DFT results

| Crystal | Case | Theory | Remark | Isotropic ²⁹Si hyperfine coupling a [MHz] | Axial ²⁹Si hyperfine coupling b (A∥ = a + 2b) [MHz] |
|---|---|---|---|---|---|
| 4H-CSi | Ta(Si), 4H polytype, charge 0, spin 1/2, on the quasi-cubic site of Si, about C1 symmetry, nucleus: Si with 4 C at 1.86 to 1.91 Å, 3.04 Å from the atom with the most spin | PBEsol on HSE06 geometries | not fully relaxed; the isotropic part lacks core polarization | -76.8 | -1.17 |